Computed values

We ran AM05 on NiPdPt4Ge3 (Pm) (remark: doubtful: it includes the strain energy of another functional's geometry) and found that its energy of mixing from Pd2Pt4Ge3 and Ni2Pt4Ge3 in the Amm2 structure is 5.544 meV/atom.